{"formula": "alpha-Al2O3", "sg": "No. 167", "case": "tantalum-for-aluminum substitution (Ta_{Al}), charge +1, spin 1/2, about C1 symmetry, nucleus: O with 3 Al at 1.84 to 2.01 Å and 1 Ta at 1.99 Å, 1.99 Å from the atom with the most spin", "xc": "PBEsol on HSE06 geometries", "isotropic ¹⁷O hyperfine coupling a [MHz]": 1.14, "axial ¹⁷O hyperfine coupling b (A∥ = a + 2b) [MHz]": -8.01, "quadrupole coupling eQVzz/h of ¹⁷O [MHz]": 1.67, "net spin on the atom (in its Voronoi cell) [electrons]": 0.074}
{"formula": "bare Ta(110) surface", "case": "C atom (bonded to H and 2 C, and to 2 Ta of the surface) of intact adsorbed hexafluoroacetylacetone (enol), adsorbate coverage of 0.81 per nm²", "xc": "r²SCAN ΔSCF on r²SCAN+rVV10 geometries", "remark": "its lab check passed, but had no case like this", "core-level C 1s binding energy (from the Fermi level, calibrated to one measured line) [eV]": 284.42}
{"formula": "wurtzite ZnO", "sg": "No. 186", "case": "chromium-for-zinc substitution (Cr_{Zn}), q = +2, 2 unpaired spins", "xc": "r2SCAN meta-GGA", "on-site force constant of Cr (softest direction) [eV/Å²]": 26.5, "on-site force constant of Cr (intermediate direction) [eV/Å²]": 29.0, "on-site force constant of Cr (stiffest direction) [eV/Å²]": 29.0}
{"formula": "gaseous Pt(CO)2(PMe3)", "case": "name: dicarbonyl(trimethylphosphine)platinum", "xc": "binary-encounter-Bethe (BEB) theory on G0W0 levels//ωB97X-D3(BJ)", "remark": "not checked against measurements", "peak total electron-impact ionization cross section [Å²]": 27.1, "electron energy at the peak of the ionization cross section [eV]": 74}
{"formula": "2H-AlN", "case": "vacancy–beryllium complex (V_{N}–Be_{Al}), M_tot = 0 μ_B at q = 0, M_tot = 1 μ_B at q = -1", "xc": "HISS", "remark": "such values missed their lab check", "emission width at 0 K (hole capture at charge -1) [eV]": 0.56}
{"formula": "slab model of the orthorhombic Pca21 HfO2 (111) surface (free-standing, 5 cation layers)", "case": "top and bottom surfaces each losing 4 O per 45 Å² cell and gaining 2 F per O lost, polar direction c", "xc": "one-shot HSE06 on r²SCAN+rVV10 orbitals and geometries", "remark": "not checked against measurements; the k-mesh can miss a band edge", "electron affinity (polarization's negative face) [eV]": 4.01}
{"formula": "gaseous C2F6", "case": "name: hexafluoroethane", "xc": "G0W0@ωB97X-D3(BJ)//ωB97X-D3(BJ)", "remark": "not checked against measurements", "binding energy of occupied level 7 (counted from the highest, with levels of like energy grouped) [eV]": 21.0, "binding energy of occupied level 8 (counted from the highest, with levels of like energy grouped) [eV]": 21.8, "binding energy of occupied level 9 (counted from the highest, with levels of like energy grouped) [eV]": 22.3, "binding energy of occupied level 10 (counted from the highest, with levels of like energy grouped) [eV]": 23.9, "binding energy of occupied level 11 (counted from the highest, with levels of like energy grouped) [eV]": 26.5, "binding energy of occupied level 12 (counted from the highest, with levels of like energy grouped) [eV]": 39.5}
{"formula": "P63mc GaN containing 2.7×10²¹ cm⁻³ of Zr_Ga substitutional defects (6.25% of Ga sites)", "case": "periodically doped with neutral impurities, r2SCAN cell parameters from before doping, excluding SOC", "xc": "r2SCAN meta-GGA", "remark": "the same calculation in HSE06 missed its lab check; the band is ill-defined, so it's taken as rigid; dopant states pin the Fermi level, so the carrier count is an estimate", "Fermi level above the valence band edge [eV]": 3.978, "rise of the absorption edge [eV]": 1.889}
{"formula": "the reactant complex of the gas-phase abstraction Hf(CH3O)4 + Br → Hf(CH3O)3(HCHO) + HBr", "case": "doublet", "xc": "ωB97X-D3(BJ)", "entropy at 298 K and 1 bar relative to the separated reactants [J/(mol K)]": -112.6, "Hf-Br distance (additional bond between the two reactants) [Å]": 2.85, "Hf-Br Mayer bond order (additional bond between the two reactants)": 0.29, "O-Br distance (additional bond between the two reactants) [Å]": 2.45, "O-Br Mayer bond order (additional bond between the two reactants)": 0.38, "total Hirshfeld charge on the first reactant's atoms [e]": 0.06}
{"formula": "cubic Al", "sg": "No. 225", "case": "unsupported Ø 2.41 nm nanowire with [111] axial orientation, made, 199 atoms per period", "xc": "RPBE on rescaled r²SCAN geometries", "remark": "this method missed its lab check on elements' work functions", "work function [eV]": 4.01}
{"formula": "cubic Si", "sg": "No. 227", "case": "interstitial Ge at the full screw dislocation core, Burgers vector 1/2⟨110⟩, line along ⟨110⟩, core structure: glide set, reconstructed with a double period, one defect per 15.4 Å of line", "xc": "r2SCAN meta-GGA", "distance from Ge to its nearest atom (in the bulk, charge +2) [Å]": 2.49, "Löwdin charge of Ge (in the bulk, charge +2) [e]": 0.24}
{"formula": "an extra Y atom in amorphous Ru80P20", "case": "relaxed from the largest voids, mean over sites", "xc": "RPBE on r²SCAN geometries", "remark": "not checked against measurements; a learned potential made the glass; some hops end in hardly any well", "solution energy at the easiest hop's saddle (against bulk Y) [eV]": 1.44}
{"formula": "indium gallium oxide (amorphous, 1 In per 5 Ga)", "case": "O atom (neighbours Ga at 1.84 Å (which has 4 O), Ga at 1.92 Å (5 O), Ga at 2.01 Å (6 O); 2.8 Å from the defect) at an O vacancy holding one H (charge -1; as H on metal; the missing O was bonded to 3 Ga; nearest metals Ga at 1.9 Å, Ga at 2.1 Å, Ga at 2.2 Å, Ga at 3.2 Å and Ga at 3.3 Å)", "xc": "HSE06 ΔSCF on r²SCAN geometries", "remark": "not checked against measurements; a learned potential made the glass; metals trap two of the electrons, and in HSE06 such forms are almost never as stable as charge +1; without the cell's charged background, about 0.2 eV higher per unit of positive charge", "core-level O 1s binding-energy shift (relative to its element's mean in the defect-free film) [eV]": -0.41}
{"formula": "α-cristobalite SiO2(101) with 4.9 Cl per nm²", "case": "etch step (*O)3SiCl + HF(g) + H2O(g) → (*O)2SiClF + *OH + H2O(g) (HF breaking the Si-O back bond, with H2O as the proton's relay), 1.63 nm² cell", "xc": "HSE06-D3(BJ)//r²SCAN+rVV10 with a ωB97M-V cluster correction", "remark": "r2SCAN+rVV10 missed its lab check on barriers", "activation barrier (from the adsorbed state) [eV]": 0.97, "transition-state energy (relative to the separated reactants) [eV]": 0.26}
{"formula": "hexagonal Al3 Ir1", "sg": "No. 194", "case": "isolated 1.2 nm thick (10-10) slab, 10 atomic layers thick, Al-terminated top and bottom, current in the [1-210] direction at 300 K, site-projected within atomic spheres", "xc": "r2SCAN meta-GGA", "remark": "partly reconstructed from the ideal cut", "share of the ballistic conductance (layer 1 from the top, Al) [%]": 7.8, "share of the ballistic conductance (layer 2 from the top, Al/Ir) [%]": 15.7, "share of the ballistic conductance (layer 3 from the top, Al/Ir) [%]": 14.4, "share of the ballistic conductance (layer 4 from the top, Al) [%]": 2.4, "share of the ballistic conductance (layer 5 from the top, Al/Ir) [%]": 9.7, "share of the ballistic conductance (layer 6 from the top, Al/Ir) [%]": 9.7}
{"formula": "cubic C", "sg": "No. 227", "case": "divacancy (V2) (V_{C}–V_{C}), M_tot = 2 μ_B at q = 0, M_tot = 1 μ_B at q = -1", "xc": "HSE06 hybrid DFT", "remark": "the spin is unsure; may be a broken-symmetry spin state", "mass-weighted displacement ΔQ between the charge states (0/-1) [amu^½ Å]": 0.38, "largest displacement of an atom between the charge states (0/-1) [Å]": 0.06}
{"formula": "gaseous SiF3(Me-amd)", "case": "name: (N,N'-dimethylacetamidinato)trifluorosilane", "xc": "binary-encounter-Bethe (BEB) theory on G0W0 levels//ωB97X-D3(BJ)", "remark": "not checked against measurements", "electron energy at the peak of the ionization cross section [eV]": 89}
{"formula": "clean NiSi(010) surface (indexed in Pnma with b as the shortest axis)", "case": "surface Ni atom (bonded to 6 Si, and to W of the adsorbate; 1.3 Å below the adsorbate-free surface's top heavy atom) beside intact adsorbed WCl5, adsorbate coverage of 0.89 per nm²", "xc": "r²SCAN ΔSCF on r²SCAN+rVV10 geometries", "remark": "its lab check passed, but had no case like this; the thin slab distorts; the surface is metastable, as it has a lower form; its calibration, in a metal, may not carry over; at best metastable, as a reacted form is lower", "core-level Ni 2p3/2 binding energy (from the Fermi level, calibrated to one measured line) [eV]": 853.34}
{"formula": "cubic C1 Hf1", "sg": "No. 225", "case": "platinum diffusion by exchange with a vacancy, substituting for C, as a complex with a vacant C site", "xc": "r2SCAN meta-GGA", "remark": "not checked against measurements; activation energies built on it missed their lab check", "migration barrier (in all three dimensions) [eV]": 4.07, "top of the highest hop in which the guest moves (above the lowest guest-vacancy pair) [eV]": 2.05}
{"formula": "initially unpassivated ruthenium (10-10) surface with fluorine adsorbed to an areal density of 8.7 atoms/nm²", "case": "removal of one surface atom as RuF5(g), 0.92 nm² slab cell", "xc": "rev-vdW-DF2//r²SCAN+rVV10", "remark": "not checked against measurements; an upper bound; its electronic state is in doubt; r2SCAN+rVV10's magnetism here may be an artefact", "removal energy (at the easiest site found, with any ligands taken from the surface) [eV]": 7.22}
{"formula": "N2H4* → 2 NH2* on CO-precovered Mo(110) (7.1 CO/nm²)", "case": "slab cell with a surface area of 1.12 nm²", "xc": "optB88-vdW//rev-vdW-DF2", "remark": "not checked against measurements", "reaction energy (each species adsorbed separately) [eV]": -2.30}
{"formula": "cubic Y2O3", "sg": "No. 206", "case": "hydrogen–vacancy complex (H_{i}–V_{Y}), charge -1, spin 1/2, on the Y site with 6 O at a mean 2.28 Å, about C1 symmetry, nucleus: Y with 6 O at 2.12 to 2.39 Å, 2.39 Å from the atom with the most spin", "xc": "DD-PBE0 on HSE06 geometries", "remark": "this charge is never the stable one", "net spin on the atom (in its Voronoi cell) [electrons]": -0.006}
{"formula": "bare buckled-dimer Ge(100)-p(2×2) + O (6.3 nm⁻²)", "case": "recoil ejection of GeO from the surface, kick along the outward normal to the group GeO as a whole with ligands that it shared with its neighbours, which has 1 Ge-O and 1 O-Ge bonds to the surface and whose Ge is outermost, 1.28 nm² cell at 0 K, one trajectory after a recoil of 7.037 eV", "xc": "r²SCAN molecular dynamics", "kinetic energy of the GeO along the normal (at 14.9 fs) [eV]": 5.01, "kinetic energy of the GeO along the normal (at 32.14 fs) [eV]": 2.63, "kinetic energy of the GeO along the normal (at 56.14 fs) [eV]": 1.51, "kinetic energy of the GeO along the normal (at 86.14 fs) [eV]": 0.94, "kinetic energy of the GeO along the normal (at 125.14 fs) [eV]": 0.63, "kinetic energy of the GeO along the normal (at 170.14 fs) [eV]": 0.49}
{"formula": "amorphous phase of In-Ga-Zn-O with 2:1:3 cation stoichiometry", "case": "hydroxyl's O at interstitial H (charge +1)", "xc": "LAK on r²SCAN geometries", "remark": "such values missed their lab check; a learned potential made the glass; some sites include a lasting rearrangement of the glass", "size of the quadrupole coupling C_Q of ¹⁷O (mean over the 5 sites where it's bonded to 1 In, 1 Ga and 1 Zn) [MHz]": 5.73, "size of the quadrupole coupling C_Q of ¹⁷O (mean over the 5 sites where it's bonded to 1 In and 2 Zn) [MHz]": 4.92, "size of the quadrupole coupling C_Q of ¹⁷O (mean over the 5 sites where it's bonded to 3 Zn) [MHz]": 4.99}
{"formula": "surface step Ir(hfac)* + O* → Ir(CF3C(O)CC(CF3)O)* + OH* on Ir(100)", "case": "hfac: hexafluoroacetylacetonate", "xc": "harmonic transition-state theory on RPBE//rev-vdW-DF2", "log10 of the forward rate constant in s⁻¹ (200 °C, per site at unit coverages)": 5.6, "log10 of the forward rate constant in s⁻¹ (300 °C, per site at unit coverages)": 7.0, "log10 of the forward rate constant in s⁻¹ (400 °C, per site at unit coverages)": 8.0, "log10 of the backward rate constant in s⁻¹ (300 °C, per site at unit coverages)": 1.9}
{"formula": "Ga-Lu co-doped wurtzite AlN with 16.7% Ga and 16.7% Lu on the cation sites", "case": "stress-free, single Al32Ga8Lu8N48 special quasirandom structure, lowest-barrier path found without constraints for polarization reversal in 48 formula units", "xc": "DFT-LDA", "remark": "not checked against measurements", "switching barrier [meV per formula unit]": 77.7}
{"formula": "BP (F-43m) with C on 3.12% of the B sites (1.3×10²¹ cm⁻³)", "case": "periodic array of neutral dopants, at the undoped r2SCAN lattice, no spin-orbit coupling", "xc": "HSE06 on r²SCAN geometries", "remark": "this method missed its lab check", "theoretical change in the band gap (undoped host with as many electrons in jellium) [eV]": -0.033, "optical effective mass (undoped host with as many electrons in jellium) [m_e]": 0.407, "unscreened plasma energy (undoped host with as many electrons in jellium) [eV]": 2.13}
{"formula": "interstitial O at the asymmetric 61.9° grain boundary (1 -5 5)/(-7 -1 1) (Σ17) in fluorite CoSi2", "case": "site ranked 41 of 77 from the most stable by a learned potential, 0.99 solute atoms per nm²", "xc": "DFT (PBEsol)", "remark": "not checked against measurements; may depend on the cell's size", "segregation energy from its most stable site in bulk CoSi2 (negative if bound) [eV]": 0.25}
{"formula": "amorphous Ga-Zn oxide (Ga:Zn = 1:1)", "case": "O atom (bonded to 4 Zn at 1.94 to 2.06 Å), defect-free, quenched sample 8", "xc": "LAK on r²SCAN geometries", "remark": "such values missed their lab check; a learned potential made the glass", "quadrupole coupling C_Q of ¹⁷O [MHz]": 2.04}
{"formula": "hexagonal La2O3", "case": "oxygen–hydrogen complex (O_{i}–H_{i}), charge -1, at a 6-fold site of O, C2h symmetry, local vibrational mode: the 2nd highest of 5, an asymmetric O-H-O stretch", "xc": "r2SCAN meta-GGA", "remark": "the structure may be metastable in r2SCAN", "share of the mode's kinetic energy (on the defect's H)": 0.96, "angle of the motion from the c axis (for the defect's H) [degrees]": 29}
{"formula": "gallium zinc oxide (amorphous, 2 Ga per 1 Zn)", "case": "O atom (bonded to 2 Ga and 1 Zn; 3.75 Å from the defect) at interstitial H (charge +1; as a hydroxyl; nearest metals Ga at 2.4 Å, Ga at 2.6 Å, Zn at 2.6 Å, Ga at 2.6 Å and Zn at 3.2 Å)", "xc": "LAK on r²SCAN geometries", "remark": "such values missed their lab check; a learned potential made the glass", "quadrupole coupling C_Q of ¹⁷O [MHz]": 4.15}
{"formula": "silicon-rich amorphous SiN:H containing 13 at.% hydrogen (modeled as Si52N56H16)", "case": "reaction Si-Si + NH3 → Si-NH2 + H-Si of one molecule with one Si-Si bond, at a single typical bond 2.36 Å long, where the attacked atom has 1 Si–H, 2 Si–N and 1 Si–Si bonds and the leaving atom has 3 Si–N and 1 Si–Si, its back-bonds at 104°, 107° and 116° to the reacting bond", "xc": "PBE0-D3(BJ) on r²SCAN+rVV10 geometries", "remark": "the glass is a bond-switching model", "theoretical gap of the cell at Γ (before the molecule comes) [eV]": 4.08, "theoretical gap of the cell at Γ (with the molecule beside it, before it reacts) [eV]": 4.02, "theoretical gap of the cell at Γ (at the transition state) [eV]": 3.51, "theoretical gap of the cell at Γ (in the product) [eV]": 4.06}